Simulation summary

Calculations on Mn_Hf in monoclinic HfO2 (P21/c) (net spin 3 μB at charge 0 and 4 μB at charge -1) with r²SCAN (remark: such values missed their lab check) yield a luminescence band width at 0 K for capture of an electron by the defect with charge 0 of 0.57 eV.
With r²SCAN, we obtain for C_i in 4H-SiC (net spin 2 μB at charge 0 and 1 μB at charge -1, in a metastable form at charge -1) (remark: the spin is unsure; such values missed their lab check) a luminescence band width at 0 K for capture of a hole by the defect with charge -1 of 0.40 eV.
With DD-r²SCAN, we obtain for Ta_Si in beta-Si3N4 (net spin 1 μB at charge 0 and 0 μB at charge -1) (remark: the spin is unsure; a lower electronic state was found; such values missed their lab check) a luminescence band width at 0 K for capture of an electron by the defect with charge 0 of 0.51 eV and a luminescence band width at 0 K for capture of a hole by the defect with charge -1 of 0.63 eV.
Calculations on Sn_Ge-H_i in diamond-cubic Ge (Fd-3m) (net spin 1 μB at charge 0 and 0 μB at charge -1) with DD-r²SCAN (remark: one charge is never the lowest (negative U); such values missed their lab check) yield a luminescence band width at 0 K for capture of an electron by the defect with charge 0 of 0.09 eV and a luminescence band width at 0 K for capture of a hole by the defect with charge -1 of 0.07 eV.
With HISS, we obtain for Ru on Ga's site in wurtzite GaN (P63mc) (net spin 1 μB at charge +2 and 0 μB at charge +1) (remark: such values missed their lab check) a luminescence band width at 0 K for capture of an electron by the defect with charge +2 of 0.44 eV.
With DD-r²SCAN, we obtain for Te_O in monoclinic ZrO2 (P21/c) (on the O site with 4 Zr neighbours at a mean 2.21 Å, net spin 0 μB at charge +4 and 1 μB at charge +3) (remark: it has rearranged away from the named sites; one charge is never the lowest (negative U); an unsure charge correction; such values missed their lab check) a luminescence band width at 0 K for capture of an electron by the defect with charge +4 of 0.50 eV.
With HISS, we obtain for a vacancy of O next to a vacancy of O in InGaZnO4 (P2/m) (with its cations ordered, on the O site with 2 Ga + 2 Zn neighbours at a mean 1.99 Å and the O site with 2 Ga + 2 Zn neighbours at a mean 1.99 Å, net spin 1 μB at charge +1 and 0 μB at charge 0, in a metastable form at charge +1) (remark: one charge is never the lowest (negative U); such values missed their lab check) a luminescence band width at 0 K for capture of a hole by the defect with charge 0 of 0.41 eV.
Calculations on Va_N in sinoite (Si2N2O) (net spin 1 μB at charge 0 and 0 μB at charge -1) with DD-r²SCAN (remark: the same atoms are lower as another defect; such values missed their lab check) yield a luminescence band width at 0 K for capture of an electron by the defect with charge 0 of 0.66 eV and a luminescence band width at 0 K for capture of a hole by the defect with charge -1 of 0.66 eV.